Simulation summary

PBEsol (partly with r2SCAN force constants) + T-matrix and Boltzmann transport gives a Zn substitutional on Si (ZnSi) in 3C-silicon carbide (space group F-43m, No. 216) (q = -2, n_def = 1 × 10²⁰ cm⁻³, no scattering by free carriers) (remark: the same calculation in r2SCAN missed its lab check on dopants that give free carriers; the defect's scattering is probably a little low; may not be converged in the phonon mesh) a κ_L (300 K, defect IFC perturbation only) of 321 W/m-K.